First-principles data

C36H28CuN2O2 in P-1 was studied in r²SCAN+rVV10, where its total magnetic moment per atom equals 0.01 μB per atom.